First-principles data

monoclinic Pt₃Rh₄Zn (space group C2/m) was studied in r2SCAN meta-GGA, where its reflectivity for light of wavelength 450 nm equals 70 %, its reflectivity for light of wavelength 550 nm equals 74 %, its reflectivity for light of wavelength 633 nm equals 78 % and its reflectivity for light of wavelength 650 nm equals 79 %.
Within r2SCAN+rVV10, monoclinic Cl₇Na₃Ru (space group Cm) is found to have a minimum ruthenium–chlorine bond distance d_min of 2.32 angstrom and a minimum sodium–chlorine bond distance d_min of 2.57 angstrom.
Within r2SCAN meta-GGA, La6CoIrPt2 (space group R3) is found to have a mean Bader atomic volume of lanthanum of 27.9 Å³, a mean Bader atomic volume of cobalt of 28.3 Å³, a mean Bader atomic volume of iridium of 35.3 Å³ and a mean Bader atomic volume of platinum of 37.1 Å³.
Within r2SCAN+rVV10, Ba2CeCdS5 (space group Cmc21) is found to have a hole eff. mass (c direction) of 1.4 m₀, a hole effective mass along the a axis of 1.7 m₀ and an effective mass of holes in the b direction of 30 m₀.
Within r2SCAN meta-GGA, orthorhombic NbPt₂Ti (space group Cmmm) is found to have an incompressibility of 227 GPa.
Within r2SCAN meta-GGA, BaAuGa (space group P-6m2) is found to have an interband ε2 at 3 eV of 2.4 and an interband ε2 at 5 eV of 7.9.
Within r2SCAN+rVV10, cubic AmCs₂I₆Li (space group Fm3̄m) is found to have a depth of the other spin channel's band edge below the valence band maximum of 0.35 eV and an opposite-spin conduction band edge above the CBM of 2.88 eV.
monoclinic Cr₂GaO₈Rb (space group C2/m) was studied in r2SCAN meta-GGA, where its bandgap (r2SCAN, SOC not included) equals 2.66 eV.
Within r2SCAN meta-GGA, Ag2GaBi (space group R-3m) is found to have a Re εr at 633 nm wavelength of -14 and an imaginary part of the relative permittivity at 633 nm of 16.
Within r2SCAN+rVV10, monoclinic C₁₆H₁₄Cl₂O₃ (space group P2₁) is found to have a hole effective mass at 7° from the normal to the bc plane of 2.1 m₀ and a mh* (7° from c) of 3.9 m₀.
Within r2SCAN meta-GGA, LaIr2Al3 (space group C2/m) is found to have a hyperbolic window width of 0.00 eV and an average interband ε₂ between 800 and 2500 nm of 47.
Within r2SCAN meta-GGA, hexagonal LaMg₅ (space group P6/mmm) is found to have an interband ε2 at 0.5 eV of 77, an interband ε2 at 0.75 eV of 54, an interband ε2 at 1 eV of 39, an interband ε2 at 1.25 eV of 37, an interband ε2 at 1.5 eV of 34 and an interband ε2 at 2 eV of 17.
PbHfGe2O7 (space group C2) was studied in r2SCAN + spin-orbit coupling, where its VB spin splitting equals 6 meV, its conduction-electron spin splitting equals 57 meV and its conduction-band spin-splitting coefficient α equals 0.35 eV Å.
Within r2SCAN meta-GGA, NbCoB (space group P-62m) is found to have an unscreened plasma frequency of 2.52 eV, a r.m.s. Fermi speed of 2.84 ×10⁵ m/s, a ρ·λ of 22.8 ×10⁻¹⁶ Ω m², a ħω_p,min of 1.64 eV, a largest principal plasma frequency of 3.70 eV and a ρ0λ along the best axis of 10.6 ×10⁻¹⁶ Ω m².
Within r2SCAN meta-GGA, orthorhombic NiSn₄Y (space group Cmmm) is found to have an electric field gradient Vzz at Y of -0.83 ×10²¹ V/m², an yttrium electric field gradient (EFG) asymmetry parameter of 0.52, an electric field gradient Vzz at Ni of 0.49 ×10²¹ V/m², a nickel electric field gradient (EFG) asymmetry parameter of 0.15, a size of the Ni NMR quadrupolar coupling CQ of 1.91 MHz and a highest nuclear quadrupole resonance frequency of nickel of 0.961 MHz.
Within r2SCAN meta-GGA, cubic CdYb (space group Pm3̄m) is found to have an unscreened plasma frequency of 4.52 eV, a r.m.s. Fermi speed of 4.39 ×10⁵ m/s and a ρ·λ of 12.2 ×10⁻¹⁶ Ω m².